First-principles data

Within r²SCAN, CdHfN$_{2}$ (space group I4$_{1}$/amd, no. 141) is found to have a Voigt–Reuss–Hill shear modulus of 97.52 GPa, a Young's modulus (Voigt–Reuss–Hill average) of 250.4 GPa, a c$_{11}$ of 357.6 GPa, a c$_{12}$ of 174.3 GPa and a c$_{13}$ of 137.8 GPa.
NbMoSeTe$_{3}$ (space group P$\bar{6}$m2, no. 187) (under uniaxial strain of -0.75% in the [1$\bar{1}$00] direction) was studied in BEEF-vdW, where its electronic density of states near the Fermi level (within about 0.4 eV) equals 0.627 states/eV per atom, its strain-induced change in total energy equals 0.447 meV/atom and its tension-positive uniaxial stress equals -0.660 GPa.
GaAlPSb (space group P$\bar{4}$m2, no. 115) was studied in PET-OMAD-S (machine-learned potential), where its c$_{44}$ equals 43.02 GPa, its polycrystalline Poisson's ratio ν (Hill average) equals 0.273, its empirical-model Hv equals 5.098 GPa, its longitudinal sound velocity v$_{l}$ (polycrystalline) equals 5.031 km/s, its polycrystalline shear wave velocity equals 2.810 km/s and its Debye temperature derived from elastic moduli equals 321.9 K.
Fr$_{4}$NaAg$_{3}$S$_{4}$ (space group C2/m, no. 12) (pressurized to 2 GPa) was studied in PBEsol, where its mean atomic volume equals 30.8 Å³/atom.
Within HSE06+D3, helium (space group P6$_{3}$/mmc, no. 194) (pressurized to 1.5 GPa) is found to have a calculated minimum direct energy gap of 21.36 eV.
Within vdW-DF, Ti$_{12}$FeCo$_{3}$ (space group C2/m, no. 12) (-3% equibiaxial strain in (001)) is found to have an electronic density of states near the Fermi level (within about 0.4 eV) of 1.206 states/eV per atom.
Ge6Se5Te (space group C2/m) (at 2 GPa) was studied in r²SCAN, where its mean atomic volume equals 22.6 Å³/atom.
Within SevenNet-l3i5 (machine-learned potential), CaHgPH (space group P6$_{3}$mc, no. 186) is found to have a Voigt–Reuss–Hill shear modulus of 27.95 GPa, a Young's modulus (Voigt–Reuss–Hill average) of 72.74 GPa, a c$_{11}$ of 107.5 GPa, a c$_{12}$ of 47.15 GPa, a c$_{13}$ of 41.90 GPa and a c$_{33}$ of 79.33 GPa.
NaLiGaSbS$_{4}$ (space group P2/m, no. 10) (in the NaLiScSbS$_{4}$ lattice) was studied in HSE06 (remark: doubtful), where its m$_{e}$* equals 0.25 mₑ.
Within rev-vdW-DF2, rutile MgF2 (space group P42/mnm) (+3% biaxial strain in the (110) plane) is found to have a calculated minimum direct energy gap of 6.749 eV. In experiments on unstrained MgF2 (P42/mnm), the optical gap is 11.8 eV (single crystal, approximate one-photon absorption edge).
SrH$_{4}$O$_{2}$Br$_{2}$ (space group C2/m, no. 12) was studied in PBEsol, where its static dielectric constant κ equals 4.4.
WTi$_{2}$Mo$_{2}$C$_{5}$ (space group R3m, no. 160) was studied in r²SCAN, where its unit cell dimension a equals 3.065 angstrom, its unit cell dimension c equals 37.94 angstrom, its crystallographic density D$_{x}$ equals 8.577 g/cc and its average nearest-neighbor distance equals 2.167 angstrom.
YNaGe2S4 (space group P2/m) was studied in HSE06, where its average distance from the Ge site to its 6 nearest neighbors equals 2.741 angstrom.
In4AlN3As2 (space group Cm) (+1% uniaxial strain along [010]) was studied in PBEsol, where its mean atomic volume equals 18.4 Å³/atom.
CrMn2Co (space group Fm-3m) was studied in MS-PBEl (remark: doubtful), where its calculated energy gap equals 0.00 eV.
FeIr$_{4}$In$_{3}$ (space group P4/mmm, no. 123) (in the FeIr$_{4}$Al$_{3}$ lattice) was studied in r²SCAN+SOC, where its net spin moment equals 0.52 Bohr magnetons per atom.